Calculated properties

GaRb3F6 [No. 2] was studied in r²SCAN, where its volume per atom equals 18.1 Å3/atom. Within PBEsol, Sn2Ge2RuP4 [No. 1] is found to have a volume per atom of 19.7 Å3/atom.